HSE06 run on Sr3InO in Pm-3m, Si substituting for In, 1 in 7 (remark: doubtful: the average over energy may be far from the value at the Fermi level itself, and can even change the other way) finished: density of electronic states g(E) within roughly 0.4 eV on either side of the Fermi level = 0.497 states/eV per atom